At the r2SCAN level, Zr3Ni2PdAl3 (P-62m) shows a formation energy of -0.70 eV atom⁻¹.
According to r2SCAN+rVV10, CuAsTe2 (Pnma, orthorhombic) has a NN Cu–Te separation of 2.53 Å and a NN As–Te separation of 2.63 Å.
At the r2SCAN level, Np2Rh3Ir3 (Pmmm, orthorhombic) shows an average QTAIM charge of Np of 1.46 e, an average QTAIM charge of Rh of -0.34 e and an average QTAIM charge of Ir of -0.64 e.
At the r2SCAN level, La2CoC4 (Ibam, orthorhombic) shows an average volume per atom of 15.1 A^3/atom.
According to r2SCAN with spin–orbit coupling, CaAgScSe3 (Cmcm) has a valence-band spin splitting of 0.00 meV, a k-linear spin-splitting coefficient of the valence band of 0.00 eV Å, a magnitude of the conduction-band spin splitting of 0.00 meV and a SOC-induced spin-splitting parameter α (conduction band) of 0.00 eV Å.
According to r2SCAN, Zn3(AsO4)2 (P21/c, monoclinic) has an effective hole mass parallel to b of 1.4 m_e, a hole effective mass mh* at 2° from [001] of 2.3 m_e and an effective mass of holes at 2° to the bc-plane normal of 11 m_e.
According to HSE06, YNiSb (P63/mmc, hexagonal) has a bandgap calculated with spin–orbit coupling (SOC) of 0.00 eV.
According to r2SCAN, Y9Mg5Ni4 (P4/mmm, tetragonal) has an average Bader volume of Y of 20.1 Å3, an average Bader volume of Mg of 25.8 Å3 and an average Bader volume of Ni of 31.6 Å3.
At the r2SCAN+rVV10 shifted to the HSE06 gap level, Cs4CuP2Cl12 (C2/m, monoclinic) shows a n (λ = 589 nm, E at 27° to a) of 2.00, a principal index of refraction at λ = 589 nm with vibration direction 49° from c of 2.08 and a b-axis refractive index at 589 nm of 2.40.
At the r2SCAN level, CuAu-ordered GaAlAs2 (P-4m2) shows a 4p-projected electron count per As site in the occupied bands of 3.8 and an arsenic 4p band centre (filled states only, valence band top at zero) of -2.75 eV.
At the r2SCAN level, BiIrO4 (C2/c, monoclinic) shows a modulus of rigidity (G) of 67.0 GPa, an elastic modulus of 167 GPa, a Poisson ratio (ν) of 0.24, a calculated density of 10.4 g/cm³, an incompressibility K of 97.7 GPa and an A^U of 1.9.
According to r2SCAN+rVV10, RbFePuS3 (P21/m) has a DOS(EF) (with SOC) of 0.15 per eV per atom.
At the r2SCAN level, La3MgN3 (P4/mmm, tetragonal) shows a saturation magnetisation μ_0M_s of 0.022 T and a spin polarisation at the Fermi level of -59 %.
According to r2SCAN, Ba2Cu5Zn12 (R-3m) has a barium 5d density of states at the Fermi energy per eV per barium atom of 0.82, a copper 3d density of states at the Fermi energy per eV per copper atom of 0.073 and a zinc 3d density of states at the Fermi energy per eV per zinc atom of 0.007.
At the r2SCAN level, Ca4SbPO (I4mm, tetragonal) shows an electron density-of-states effective mass of 0.37 m_e, a conduction-band effective DOS at room temperature of 5.7e+18 cm^-3, an energy separation between the two lowest conduction bands of 0.47 eV, a hole mass of 0.48 m_e, an effective hole mass for density of states calculations of 1.1 m_e and an effective density of states in the valence band at room temperature of 3.1e+19 cm^-3.
At the r2SCAN level, La2Cu3Zn4Al (P-4m2, tetragonal) shows an absolute value of eQV_zz/h at the aluminum nucleus of 6.12 MHz and a highest Al NQR frequency of 1.84 MHz.